Task: estimate the r2SCAN result for a (10-10)-oriented Y3PtPd2In3 surface (P-62m) (6.6 Å film).
Answer: theoretical bandgap 0.0 eV

Task: estimate the r²SCAN+SOC result for a neutral Ta-on-Cu antisite (Ta_Cu) in Ta3Cu (Pm-3n) (32-atom cell, Ta-rich).
Answer: energy of formation -0.4 eV

Q: What does r²SCAN+rVV10 give for a (110)-oriented lead hexafluorozirconate surface (Cmme) (6.2 Å film)?
A: The surface energy σ is 0.5 J/m2.

Q: What does PET-MAD-S 1.6 (machine-learned potential) give for Pd3AgHg3 (C2/m)?
A: The bulk modulus B0 is 116 GPa.